We ran HSE06@PBE on a two-dimensional structure of rhombohedral Sb₂S₃ (space group R3̄m) (2 layers) and found that its electron affinity is 4.9 eV.
When a (101̄0) slab of hexagonal CsCdBr₃ (space group P6₃/mmc) (19.8 Å film) is calculated with r2SCAN, the VBM depth below vacuum is 6.1 eV.